First-principles data

With HSE06+D3, we obtain for dihafnium sulfide (Hf₂S) (P6₃/mmc) a net moment of 0.00 μB/atom.
With phonons alone in PBEsol, at 300 K, we obtain for CdCaN (P4/nmm) a mean free path of electrons at 300 K of 10.5 nm.
Calculations on SnCaS₂ (P4/mmm) with vdW-DF3-opt2 yield a volume of 23.7 Å³/atom.
With r2SCAN meta-GGA, we obtain for AlPN₂ (P1̄) a volume of 14.4 Å³/atom.
With r2SCAN meta-GGA, we obtain for lithium gallate (LiGaO₂) (I4̄2d) an energy of formation of -2.20 eV/atom.
With DFT (PBE), we obtain for NbLiB₄ (Immm) a calculated band gap of 0.00 eV.
Calculations on Cu2ZnSiS4 (Pmn21) with r2SCAN with independent particles and HSE06's gap, where absorption reaches 1 per μm yield a photon energy at which absorption reaches 1 per μm of 2.94 eV.
With HSE06 hybrid DFT, we obtain for PrAlO3 (R-3c) (remark: 4f levels left out) a calculated band gap of 5.49 eV.
With HSE06 hybrid DFT, we obtain for SnMgGeO₅ (C2/c) a volume of 12.9 Å³/atom.
Calculations on lithium hexafluorozirconate (Li₂ZrF₆) (C2/c) with r2SCAN meta-GGA yield an electronic permittivity of 2.31, a lowest optical vibration of 92 cm⁻¹, a highest vibration at Γ, with the longitudinal shift of 639 cm⁻¹ and a polar coupling factor 1/ε∞ − 1/ε0 of 0.319.
Calculations on RuNbAs (P6̄2m) with r2SCAN meta-GGA yield a net moment of 0.15 μB/atom.
Calculations on Ta₉O₂₅P (I4̄) with r2SCAN meta-GGA yield a density of 7.32 g/cm³, an energy above competing phases of -10 meV/atom and a cohesive energy of 7.22 eV/atom.